- V3C2Si (P63/mmc), v_V⁰ (6-fold site), 48 atoms per supercell, pure elements as reference: PBEsol formation energy 4.91 eV
- BaSr3Pd (100) (I4mm), slab thickness = 12.1 Å: r²SCAN surface formation energy 0.39 J/m2
- Mg2PdAu6 (C2/m): PBEsol Θ_D (elastic) 209.7 K
- ordered YP0.8Sb0.2 (R-3m), Si_P (site 1 of 2), 1 of 12 replaced: PBEsol substitution energy E_sub 2.40 eV
- TiTa2AlC2 (P63/mmc), Sn_Al, 1 of 8 replaced: r²SCAN unit-cell edge length a 3.086 angstrom, c 18.91 angstrom, average bond length at the dopant site (12 nearest neighbors) 2.991 angstrom, atomic volume change ΔΩ/Ω_0 0.656 %
- Au5CuBi (P4/mmm), Zn_Cu, 1 of 4 replaced: rMS-RPBEl density of states within about 0.4 eV of the Fermi energy 0.363 states/eV per atom
- Fr2PtI6, slab model of the (111) surface, slab thickness of about 13 Å, surface indexed in the ordered cell: r²SCAN computed energy band gap 0.97 eV
- VCuAu (Ama2): PET-OMat-S (machine-learned potential) formation energy per atom 0.05 eV/atom
- WCr3 (Fm-3m), (110) surface, 10.3 Å film: PBEsol mean nearest-neighbour distance 2.443 angstrom, extent of the slab's atomic coordinates along the surface normal 8.275 angstrom, minimum interatomic distance 2.402 angstrom
- CsBaIrH6 (F-43m), neutral Ba interstitial, 72-atom cell, from the pure elements: PET-OMat-S+D3(BJ) (machine-learned potential) formation energy 1.08 eV
- Ru2PtAl3 (Cmmm), neutral Al vacancy (14-fold site), 24-atom cell: r²SCAN density of states within about 0.4 eV of the Fermi energy 0.595 states/eV per atom
- PtNiCuAl3 (P3m1), Cu_Pt⁰, 36-atom host supercell: r2SCAN-L density of states within about 0.4 eV of the Fermi energy 0.267 states/eV per atom
- rock-salt PbTe (110) (Fm-3m), slab thickness = 13.7 Å: LDA valence band maximum below the vacuum level 5.00 eV; vs experiment: PbTe (Fm-3m): ionisation energy 5 eV (sum of gap and electron affinity)
- ordered Ge0.875Si0.125 (Pm), V_Ge⁰ (site 4 of 14), silicon-rich, 32 atoms/cell: r2SCAN-L (remark: doubtful: it includes the strain energy of another functional's geometry) formation energy 2.24 eV
- K4ZnCdPbSn (Cm): HSE12s (remark: doubtful: it includes the strain energy of another functional's geometry) E_mix (ref. K4Zn2PbSn and K4Cd2PbSn, both Amm2) 0.075 meV atom⁻¹
- Sc5Se4 (I4/m), V_Sc⁰ (5-fold site), scandium-rich, 27 atoms/cell: PBEsol formation energy 1.23 eV